{"formula": "NbSe2Cl2", "sg": "P-1", "xc": "DFT-PBE", "magnetization M [μB/atom]": 0.0}
{"formula": "Cs5S2Cl", "sg": "I4/mcm", "xc": "r²SCAN+rVV10", "formation energy [eV atom⁻¹]": -1.5}
{"formula": "B2SeS", "sg": "R3m", "xc": "an optimally tuned hybrid with spin-orbit coupling", "calculated band gap [eV]": 3.2}
{"formula": "rubidium lithium arsenide (RbLi2As)", "sg": "Pmmn", "xc": "DFT-HSE06", "calculated lowest direct bandgap [eV]": 1.24}